## CuBiTe2 (R-3m), at 3 GPa
r2SCAN meta-GGA results
N(E) within ~0.2 eV of E$_F$: 0.271 states/eV per atom
mean magnitude of the group velocity on the Fermi surface: 6.785 10⁵ m/s

## FeAlO3 (R32)
MACE-MPA-0 (machine-learned potential) results
remark: not the ground state
minimum optical phonon frequency ω$_{min}$ at the Γ point (imaginary modes negative): 146.2 1/cm

## AgCuSn$_2$ (P$\bar{3}$m1)
SevenNet-0 (machine-learned potential) results
minimum optical phonon frequency ω$_{min}$ at the Γ point (imaginary modes negative): 73.48 1/cm

## ordered ZnTe$_{0.5}$S$_{0.5}$ (P$\bar{4}$m2)
PET-OMAD-S (machine-learned potential) results
cell volume per atom: 23.4 Å³/atom

## AlB3N4 (Pm)
PET-MAD-S 1.6 (machine-learned potential) results
cell volume per atom: 7.6 Å³/atom

## rutile-type ZrO2 (P42/mnm)
DFT (PBEsol) results
remark: doubtful: it includes the strain energy of another functional's geometry
formation enthalpy: -3.54 eV per atom
experiment: ZrO2 (α, monoclinic, P21/c): formation enthalpy = -263.04 kcal/mol (single crystal, 298.15 K)

## Ta$_5$VB$_4$ (P$\bar{3}$m1)
DFT (PBE) results
a-axis lattice constant: 3.198 Å
lattice parameter c: 30.03 Å

## KSnAsCl$_2$ (P$\bar{6}$m2)
DFT-LDA results
N(E) within ~0.2 eV of E$_F$: 0.963 states/eV per atom

## ordered Hf$_{0.5}$Zr$_{0.5}$S$_2$ (P$\bar{3}$m1), biaxial ε$_∥$ = -1.6%, (0001) plane
GW (G0W0 from PBE) results
computed smallest valence-to-conduction band gap at the same k-point: 2.364 eV

## ordered Mg$_{0.4}$Zn$_{0.6}$O (Cm), biaxial ε$_∥$ = +2.4%, (001) plane
DFT (PBEsol) results
cell volume per atom: 12.0 Å³/atom

## ordered MoS$_{1.5}$Se$_{0.5}$, nanosheet
r2SCAN meta-GGA results
remark: doubtful
ionization energy: 5.73 eV

## Ga2AlN3 (P3m1), +0.8% biaxial strain in the (10-10) plane
DFT (PBEsol) results
lattice parameter c: 15.49 Å
density ρ: 5.158 g/cm3
mean nearest-neighbor separation: 1.926 Å
minimum first-shell distance around N: 1.907 Å
d$_{max}$ from N to its first coordination shell: 1.971 Å
ε$_{zz}$ (z normal to the (10$\bar{1}$0) plane): -0.499 %